First-principles data

compound; symmetry; method; remark; hole mass (harmonic mean over directions) [m_e]
Sn2SeSC2N2F2; Pmn21, no. 31; rev-vdW-DF2; doubtful; 1.156